DFT results

Crystal; Symmetry; System; Theory; Result
PtRh2S4; I41/amd; Sb substituting for S, 1 in 16; DFT (LDA); near-Fermi-level density of states (DOS, window half-width ≈ 0.4 eV) 0.506 states/eV per atom
Cs₃H₂F; P3̄m1; neutral Vac(Cs) (next to 3 F and 3 H), 24-atom cell, from the pure elements; DFT (r2SCAN); formation energy 3.2 eV
GaZn₂Nb; P4/mmm; neutral Ga(Nb), 32-atom cell; rev-vdW-DF2; near-Fermi-level density of states (DOS, window half-width ≈ 0.4 eV) 0.245 states/eV per atom
SnCdCu₂S₄; Pmn2₁; Br(S) (site 1 of 3), 1 in 16; SevenNet-l3i5 (machine-learned potential); substitution energy E_sub 0.1 eV